Computed values

At the LDA level, SnSeTe (R3m, No. 160) shows a near-Fermi-level density of states (DOS, window half-width ≈ 0.2 eV) of 0.587 states/eV per atom and a Fermi velocity averaged over the Fermi surface of 6.890 10⁵ m/s.

At the GFN1-xTB (tight binding) level, an atomically thin sheet of Ge shows a near-Fermi-level density of states (DOS, window half-width ≈ 0.2 eV) of 0.112 states/eV per atom and an average in-plane Young's modulus of the sheet of 48.55 N/m.

According to r2SCAN, CdNiSe2 (R3m) (-0.8% biaxial strain in the (0001) plane) has a near-Fermi-level density of states (DOS, window half-width ≈ 0.2 eV) of 0.441 states/eV per atom, a Fermi velocity averaged over the Fermi surface of 3.622 10⁵ m/s, a spin polarisation in the vicinity of the Fermi level of -32.51 % and a maximum local spin moment of 1.146 μB.

At the r2SCAN level, Ni4CuIn5 (P4/m) shows a near-Fermi-level density of states (DOS, window half-width ≈ 0.2 eV) of 0.353 states/eV per atom.

At the PBEsol level, PdNi3Si4 (Pm, No. 6) ((001) biaxial strain, ε = +1.5%) shows a near-Fermi-level density of states (DOS, window half-width ≈ 0.2 eV) of 0.256 states/eV per atom, a total energy per atom referenced to zero strain of 5.005 meV atom⁻¹ and an average in-plane stress (σ_xx + σ_yy)/2 (tensile > 0) of 4.191 GPa.

According to PBE, VNbO4 (Cmmm, No. 65) (+2% (010) biaxial strain, out-of-plane dimension fixed) has a near-Fermi-level density of states (DOS, window half-width ≈ 0.2 eV) of 0.583 states/eV per atom, a spin polarisation in the vicinity of the Fermi level of 85.67 % and a maximum local spin moment of 1.592 μB.

According to r2SCAN, Ni3Cu3Sn2 (Pm) (-2% uniaxial strain along [100]) has a near-Fermi-level density of states (DOS, window half-width ≈ 0.2 eV) of 0.460 states/eV per atom, a total energy per atom referenced to zero strain of 2.008 meV atom⁻¹ and a tension-positive uniaxial stress of -2.460 GPa.

According to LAK, FePtPdNi (R3m, No. 160) ((10-10) biaxial strain, ε = +2%) has a near-Fermi-level density of states (DOS, window half-width ≈ 0.2 eV) of 0.798 states/eV per atom, a Fermi velocity averaged over the Fermi surface of 4.010 10⁵ m/s, a spin polarisation in the vicinity of the Fermi level of -62.10 % and a maximum local spin moment of 3.200 μB.

According to r2SCAN, TiCoNiSi6 (P3m1, No. 156) (+2% strain along [1-100], no Poisson relaxation) (remark: doubtful: the average over energy may be far from the value at the Fermi level itself, and can even change the other way) has a near-Fermi-level density of states (DOS, window half-width ≈ 0.2 eV) of 0.235 states/eV per atom.

At the PBEsol level, HfN (F-43m) (+2.4% biaxial strain in the (001) plane, other dimensions held) shows a near-Fermi-level density of states (DOS, window half-width ≈ 0.2 eV) of 0.336 states/eV per atom, a Fermi velocity averaged over the Fermi surface of 7.258 10⁵ m/s, a total energy per atom referenced to zero strain of 22.02 meV atom⁻¹ and an average in-plane stress (σ_xx + σ_yy)/2 (tensile > 0) of 10.16 GPa.

According to r2SCAN+rVV10, PdPtNi2 (R-3m, No. 166) has a near-Fermi-level density of states (DOS, window half-width ≈ 0.2 eV) of 0.633 states/eV per atom, a Fermi velocity averaged over the Fermi surface of 4.880 10⁵ m/s, a spin polarisation in the vicinity of the Fermi level of -51.27 % and a maximum local spin moment of 0.962 μB.

At the LDA level, hcp Ru (P6_3/mmc, No. 194) shows a near-Fermi-level density of states (DOS, window half-width ≈ 0.2 eV) of 0.769 states/eV per atom and a Fermi velocity averaged over the Fermi surface of 6.761 10⁵ m/s.

Experiment gives CoSi2 (Fm-3m) a Young's modulus of 160 GPa, a C11 of 225 GPa (single crystal, 298 K, ultrasonic) and a C12 of 138 GPa (single crystal, 298 K, ultrasonic). According to r2SCAN, fluorite-type CoSi2 (Fm-3m, No. 225) has a near-Fermi-level density of states (DOS, window half-width ≈ 0.2 eV) of 0.321 states/eV per atom, a Fermi velocity averaged over the Fermi surface of 7.912 10⁵ m/s, a Hill-averaged shear modulus G_H of 77.80 GPa, a Young's modulus E in the Hill approximation of 206.5 GPa, a second-order elastic constant C11 of 269.3 GPa and a second-order elastic constant C12 of 163.5 GPa.

At the r2SCAN level, hcp Sc (P63/mmc) (at 4.5 GPa) shows a near-Fermi-level density of states (DOS, window half-width ≈ 0.2 eV) of 1.777 states/eV per atom and a Fermi velocity averaged over the Fermi surface of 2.602 10⁵ m/s.

At the PBEsol level, CdVO3 (P4mm) (on the lattice of PbVO3) shows a near-Fermi-level density of states (DOS, window half-width ≈ 0.2 eV) of 0.355 states/eV per atom, a spin polarisation in the vicinity of the Fermi level of 76.90 % and a maximum local spin moment of 0.532 μB.

According to r2SCAN, Zn2PH (P-6m2, No. 187) (pressurized to 6 GPa) (remark: doubtful: the average over energy may be far from the value at the Fermi level itself, and can even change the other way) has a near-Fermi-level density of states (DOS, window half-width ≈ 0.2 eV) of 0.032 states/eV per atom.